Computed values

* D022 Al3Hf (I4/mmm), averaged over orientations, single crystal with fully diffuse surfaces, D022 structure: RPBE + a Boltzmann size-effect model (remark: not checked against measurements; its bulk resistivity comes from a calculation that missed its lab check) thin-film resistivity at 295 K and 5 nm thickness 24.7 micro-ohm cm, thin-film resistivity at 295 K and 10 nm thickness 17.9 micro-ohm cm, thin-film resistivity at 295 K and 20 nm thickness 14.2 micro-ohm cm, thin-film resistivity at 295 K and 50 nm thickness 11.9 micro-ohm cm
* L21 AlTaNi2, monocrystalline with (001) top facet, current flow along [110], zero surface specularity: RPBE + a Boltzmann size-effect model (remark: not checked against measurements; its bulk resistivity comes from a calculation that missed its lab check; the lattice has imaginary phonons at 295 K in one or more functionals) thin-film resistivity at 295 K and 5 nm thickness 70.7 micro-ohm cm, thin-film resistivity at 295 K and 10 nm thickness 66.2 micro-ohm cm, thin-film resistivity at 295 K and 20 nm thickness 64.0 micro-ohm cm
* In3Mg (Pm-3m), no grain boundaries, completely diffuse surface scattering, orientation average: r2SCAN with spin–orbit coupling + a Boltzmann size-effect model (remark: not checked against measurements; its bulk resistivity comes from a calculation that missed its lab check) thin-film resistivity at 295 K and 5 nm thickness 17.4 micro-ohm cm, thin-film resistivity at 295 K and 10 nm thickness 13.0 micro-ohm cm, thin-film resistivity at 295 K and 20 nm thickness 10.6 micro-ohm cm, thin-film resistivity at 295 K and 50 nm thickness 9.12 micro-ohm cm
* PdLa (Cmcm), single-crystalline, (110) top surface, in-plane current with I ⟂ [001], specularity parameter p = 0 at all surfaces: r2SCAN + a Boltzmann size-effect model (remark: not checked against measurements; its bulk resistivity comes from a calculation that missed its lab check) thin-film resistivity at 295 K and 5 nm thickness 44.2 micro-ohm cm, thin-film resistivity at 295 K and 10 nm thickness 36.8 micro-ohm cm, thin-film resistivity at 295 K and 20 nm thickness 33.1 micro-ohm cm
* Cu5Ca (P6/mmm), no grain boundaries, completely diffuse surface scattering, orientation average: PBEsol + a Boltzmann size-effect model (remark: not checked against measurements; its bulk resistivity comes from a calculation that missed its lab check) thin-film resistivity at 295 K and 5 nm thickness 14.9 micro-ohm cm, thin-film resistivity at 295 K and 10 nm thickness 10.4 micro-ohm cm, thin-film resistivity at 295 K and 20 nm thickness 7.90 micro-ohm cm, thin-film resistivity at 295 K and 50 nm thickness 6.34 micro-ohm cm
* Os2Sc (P63/mmc), monocrystalline with (11-20) top facet, current flow along [0001], zero surface specularity: r2SCAN + a Boltzmann size-effect model (remark: not checked against measurements; its bulk resistivity comes from a calculation that missed its lab check; the mean free path is too short for Boltzmann transport to be reliable) thin-film resistivity at 295 K and 5 nm thickness 39.5 micro-ohm cm, thin-film resistivity at 295 K and 10 nm thickness 37.9 micro-ohm cm, thin-film resistivity at 295 K and 20 nm thickness 37.2 micro-ohm cm
* B2 RuSc, single-crystalline, (110) top surface, in-plane current with I ⟂ [001], specularity parameter p = 0 at all surfaces: r2SCAN + a Boltzmann size-effect model (remark: not checked against measurements; its bulk resistivity comes from a calculation that missed its lab check) thin-film resistivity at 295 K and 5 nm thickness 17.7 micro-ohm cm, thin-film resistivity at 295 K and 10 nm thickness 12.2 micro-ohm cm, thin-film resistivity at 295 K and 20 nm thickness 9.30 micro-ohm cm
* nickel monoboride (Cmcm), single-crystalline, (111) top surface, in-plane current with I ⟂ [1-10], specularity parameter p = 0 at all surfaces: r2SCAN + a Boltzmann size-effect model (remark: not checked against measurements; its bulk resistivity comes from a calculation that missed its lab check) thin-film resistivity at 295 K and 5 nm thickness 16.6 micro-ohm cm, thin-film resistivity at 295 K and 10 nm thickness 13.2 micro-ohm cm, thin-film resistivity at 295 K and 20 nm thickness 11.4 micro-ohm cm
* Heusler Cu2HfAl (Fm-3m), averaged over orientations, single crystal with fully diffuse surfaces: PBEsol + a Boltzmann size-effect model (remark: not checked against measurements; its bulk resistivity comes from a calculation that missed its lab check) thin-film resistivity at 295 K and 5 nm thickness 24.6 micro-ohm cm, thin-film resistivity at 295 K and 10 nm thickness 18.9 micro-ohm cm, thin-film resistivity at 295 K and 20 nm thickness 15.9 micro-ohm cm, thin-film resistivity at 295 K and 50 nm thickness 14.3 micro-ohm cm
* Ta2N (P-3m1), (11-20) top surface, current in that plane and perpendicular to [0001], single crystal with fully diffuse surfaces: r2SCAN + a Boltzmann size-effect model (remark: not checked against measurements; its bulk resistivity comes from a calculation that missed its lab check) thin-film resistivity at 295 K and 5 nm thickness 32.4 micro-ohm cm, thin-film resistivity at 295 K and 10 nm thickness 27.1 micro-ohm cm, thin-film resistivity at 295 K and 20 nm thickness 24.5 micro-ohm cm
* elemental lithium (Im-3m), monocrystalline with (111) top facet, current flow along [10-1], zero surface specularity: r2SCAN + a Boltzmann size-effect model thin-film resistivity at 295 K and 5 nm thickness 23.5 micro-ohm cm, thin-film resistivity at 295 K and 10 nm thickness 17.1 micro-ohm cm, thin-film resistivity at 295 K and 20 nm thickness 13.5 micro-ohm cm
* L12 ScGa3 (Pm-3m), (110) top surface, current in that plane and perpendicular to [001], single crystal with fully diffuse surfaces: r2SCAN + a Boltzmann size-effect model (remark: not checked against measurements; its bulk resistivity comes from a calculation that missed its lab check) thin-film resistivity at 295 K and 5 nm thickness 20.6 micro-ohm cm, thin-film resistivity at 295 K and 10 nm thickness 16.6 micro-ohm cm, thin-film resistivity at 295 K and 20 nm thickness 14.5 micro-ohm cm